{"compound": "wurtzite AlN", "space_group": "P63mc", "system": "Ge on Al's site next to Si on Al's site, charge -1, spin 1/2, about Cs symmetry, nucleus: Al with 4 N at 1.87 to 1.90 Å, 5.12 Å from the atom with the most spin, mean of 2 alike", "method": "DD-PBE0 on HSE06 geometries", "remark": "this charge is never the stable one", "²⁷Al C_Q [MHz]": 2.13, "atomic spin population (Voronoi partitioning) [electrons]": 0.006}
{"compound": "corundum (Al2O3)", "system": "aluminum-site nickel (Ni_Al), charge -1, spin 1, about C3 symmetry, nucleus: Al with 6 O at 1.81 to 1.99 Å, 3.21 Å from the atom with the most spin, mean of 3 alike", "method": "PBEsol on HSE06 geometries", "²⁷Al C_Q [MHz]": -3.72, "atomic spin population (Voronoi partitioning) [electrons]": 0.001}